Simulation summary

DFT-r2SCAN run on amorphous Ga2O3, O atom (bonded to 3 Ga; 3.46 Å from the defect) at interstitial H (charge +1; as a hydroxyl; nearest metals Ga at 2.3 Å, Ga at 2.4 Å, Ga at 2.4 Å, Ga at 2.5 Å and Ga at 2.9 Å) (remark: not checked against measurements; a learned potential made the glass; without the cell's charged background, about 0.2 eV higher per unit of positive charge; with the core hole its sign may differ) finished: O 1s binding energy shift in the initial-state approximation, relative to the O mean in the pristine film = 0.04 eV, initial-state ΔBE(O 1s) vs. the same atom without the defect = 0.09 eV
DFT-r2SCAN run on amorphous In-Ga-Zn oxide (In:Ga:Zn = 1:4:1), O atom (bonded to 1 In and 2 Ga; 3.20 Å from the defect) at interstitial H (charge -1; as a hydroxyl; nearest metals Ga at 2.4 Å, In at 2.4 Å, Ga at 2.5 Å, Zn at 2.6 Å and Ga at 2.7 Å) (remark: not checked against measurements; a learned potential made the glass; metals trap two of the electrons, and in HSE06 such forms are almost never as stable as charge +1; without the cell's charged background, about 0.2 eV higher per unit of positive charge; with the core hole its sign may differ) finished: O 1s binding energy shift in the initial-state approximation, relative to the O mean in the pristine film = -0.14 eV, initial-state ΔBE(O 1s) vs. the same atom without the defect = -0.06 eV
DFT-r2SCAN run on amorphous indium gallium oxide with an atomic In:Ga ratio of 2:1, interstitial H (charge +1) (remark: not checked against measurements; a learned potential made the glass; without the cell's charged background, about 0.2 eV higher per unit of positive charge; with the core hole its sign may differ; some sites include a lasting rearrangement of the glass) finished: initial-state O 1s binding energy shift (averaged over non-hydroxyl O within 4 Å of the defect, relative to the same atoms in the defect-free structure, mean of 33 sites) = 0.08 eV, initial-state O 1s binding energy shift (averaged over non-hydroxyl O within 4 Å of the defect, relative to the same atoms in the defect-free structure, minimum of 33 sites) = -0.10 eV, O 1s core-level shift ΔEB in the initial-state approximation, averaged over O within 4 Å of the defect excluding hydroxyl groups and referenced to those atoms without the defect (highest value among 33 sites) = 0.22 eV
DFT-r2SCAN run on amorphous gallium zinc oxide with an atomic Ga:Zn ratio of 5:1, O atom (neighbours Ga at 1.86 Å (which has 4 O), Ga at 1.90 Å (4 O), Ga at 1.94 Å (3 O); 2.88 Å from the defect) at an O vacancy with one H 2.2 Å away (charge -1; as H on metal; the missing O was bonded to 2 Ga and 1 Zn; the metals nearest to the vacant site are Ga at 1.6 Å, Ga at 1.7 Å, Zn at 2.4 Å, Ga at 3.0 Å and Ga at 3.1 Å) (remark: not checked against measurements; a learned potential made the glass; metals trap two of the electrons; without the cell's charged background, about 0.2 eV higher per unit of positive charge; with the core hole its sign may differ) finished: O 1s binding energy shift in the initial-state approximation, relative to the O mean in the pristine film = 0.52 eV, initial-state ΔBE(O 1s) vs. the same atom without the defect = -0.38 eV